Calculated properties

PBE gives the (110) IrRhNiAl3 surface (P4mm, tetragonal) (4.2-Å-thick slab) a mean distance to the closest neighbouring atom of 2.522 Å, a geometric slab thickness excluding atomic radii of 2.244 Å and a minimum nearest-neighbour distance of 2.476 Å. PBE predicts that the (100) rutile-type ruthenium dioxide surface (11.2-Å-thick slab) (remark: doubtful: it includes the strain energy of another functional's geometry) has a γ_surf of 1.33 J m-2. HSE06 gives Ti(In) (site 2 of 3) in ordered In0.5Al0.5As (P1, triclinic) (on 1 of 6 sublattice sites) a total magnetic moment per cell of 1 Bohr magnetons and a largest single-site spin moment (m_max) of 0.878 Bohr magnetons. PBEsol predicts that Fe(Mn) (site 1 of 2) in Mn2CoNiP2 (P21/m, monoclinic) (12.5% Fe doping) has a density of states N(E) averaged over approximately E_F ± 0.4 eV of 0.611 states/eV per atom, a spin polarisation of the electronic states near the Fermi level of -43.32 %, a total magnetic moment per cell of 19.26 Bohr magnetons and a largest single-site spin moment (m_max) of 2.397 Bohr magnetons. MACE-MPA-0 (machine-learned potential) predicts that the (110) half-Heusler TaFeSb surface (14.7-Å-thick slab) has a γ_surf of 1.61 J m-2. HSE06 gives the (100) surface of Al3As2Sb (Imm2) (4.1 Å film) a theoretical band gap of 2.49 eV. r²SCAN predicts that Ba(Ac) (8-fold site) in LiAc4HgGe2 (R-3m, rhombohedral) (6.25% Ba doping) has a density of states N(E) averaged over approximately E_F ± 0.4 eV of 0.781 states/eV per atom. LDA gives Fe substituting for Co in CoTe (P63/mmc) (12.5% Fe) (remark: doubtful: the average over energy may be far from the value at the Fermi level itself, and can even change the other way) a density of states N(E) averaged over approximately E_F ± 0.4 eV of 0.885 states/eV per atom. PBEsol predicts that the (11-20) InAuNiSn surface (P3m1, trigonal) (8.3-Å-thick slab) has a γ_surf of 1.07 J m-2. PBE gives the (11-20) B2AlP2As surface (P3m1, trigonal) (5.2-Å-thick slab) a vacuum work function of 5.32 eV. PBE predicts that the (11-20) CaGa2 surface (P63/mmc, hexagonal) (9.0-Å-thick slab) has a density of states N(E) averaged over approximately E_F ± 0.2 eV of 0.684 states/eV per atom. PBE gives a sheet of NaNbCl6 (P21/c) (2 layers) an E_vac − E_VBM of 7.62 eV. rev-vdW-DF2 gives NbTi3O8 (Pmm2, orthorhombic) a density of states N(E) averaged over approximately E_F ± 0.4 eV of 0.495 states/eV per atom. PBEsol predicts that a film, in (010) orientation, of vanadium pentoxide (ca. 12 Å thick) has a theoretical band gap of 1.22 eV. PBE predicts that the (11-20) NaLaOSe surface (R3m, rhombohedral) (12.0-Å-thick slab) has an E_vac − E_CBM of 2.34 eV. r²SCAN gives Pt4Bi7Sb (R3, rhombohedral) an atomic volume of 25.5 A^3/atom. PBEsol+D3(BJ) predicts that SnSi2O6 (C2, monoclinic) has a theoretical width of the largest electronic gap close to E_F of 3.169 eV and a theoretical E_LUMO − E_HOMO of 3.169 eV. HSE06 predicts that S(Se) (q = 0) in a sheet of ordered GeS0.5Se0.5 (32-atom supercell) has a theoretical width of the largest electronic gap close to E_F of 1.964 eV and a theoretical E_LUMO − E_HOMO of 1.964 eV. SCAN gives a neutral Ag vacancy in Ag2CdO4 (I41/amd) (28-atom cell) a largest single-site spin moment (m_max) of 0.585 Bohr magnetons. revPBE+D3(BJ) gives the (001) Ruddlesden-Popper barium orthoplumbate surface (6.7-Å-thick slab) (remark: doubtful: it includes the strain energy of another functional's geometry) a γ_surf of 0.79 J m-2. PBEsol predicts that Tl3InS4 (I422, tetragonal) (remark: doubtful: the cell and its end members may not have kept one structure) has a ΔE_mix vs. I4/mcm TlS and I4/mcm InS of 94.90 meV/atom. r²SCAN gives V(Zr) (q = 0) in a sheet of YZrCl2 (36-atom supercell) a vacuum work function of 4.78 eV. PBEsol predicts that the (11-20) ordered Sn0.5Ge0.5 surface (P63mc, hexagonal) (4.3-Å-thick slab passivated with hydrogen) has a theoretical smallest valence-to-conduction band gap at the same k-point of 2.641 eV. LDA predicts that CuAu2 (C2/c, monoclinic) has a theoretical band gap of 0.00 eV. PBEsol predicts that TiNbO4 (I-4m2) has a density of states N(E) averaged over approximately E_F ± 0.2 eV of 0.584 states/eV per atom, a spin polarisation of the electronic states near the Fermi level of 53.35 % and a largest single-site spin moment (m_max) of 0.296 Bohr magnetons. PBE gives Mg(i) (q = 0) in ordered Mg0.5Zn0.5Se (P3m1, trigonal) (36-atom supercell) (remark: doubtful) a total magnetic moment per cell of 0.002 Bohr magnetons. PBE gives the (100) surface of PbCaH4 (Pmn21) (7.2 Å film) (remark: doubtful: it includes the strain energy of another functional's geometry) a γ_surf of 0.23 J m-2. PBE0@PBE predicts that the (11-20) LiNbO3-type lithium tantalate surface (10.3-Å-thick slab) has a theoretical band gap of 6.01 eV. In the lab, bulk LiTaO3 (R3c) shows a band gap of 4.7 eV. PBEsol predicts that the (11-20) surface of RhF3 (R-3c) (12.2 Å film) (remark: doubtful: the gap is so narrow that the bands may be crossed or inverted) has a theoretical smallest valence-to-conduction band gap at the same k-point of 0.109 eV. HSE06@PBE gives Mg2Cd2HgTe3Se2 (C2, monoclinic) a theoretical band gap of 1.64 eV. LDA predicts that the (110) surface of Ni2GeSi (Pmm2) (4.6 Å film) has a vacuum work function of 4.88 eV. PBE predicts that Ce(La) in CaC2-type lanthanum dicarbide (on 1 of 8 sublattice sites) has a substitutional energy of 0.20 eV.